Calculated properties

## (101) face of α-cristobalite (SiO2) bearing 4.9 NH2 per square nanometre, reaction N-H* + WF6 → N-WF5* + HF (first ligand exchange), lateral cell size 1.63 nm²
HSE06-D3(BJ)//r²SCAN+rVV10 results
remark: not checked against measurements; the surface is metastable, as it has a lower form
E_ads before reaction (negative = bound): -0.88 eV
E(separated products) − E(separated reactants): 0.07 eV
E_rxn at the preferred site among those considered (non-interacting reactants to non-interacting products): -0.05 eV
energy of the adsorbed products relative to the separated reactants, prior to desorption: -0.63 eV
gaseous product desorption energy: 0.70 eV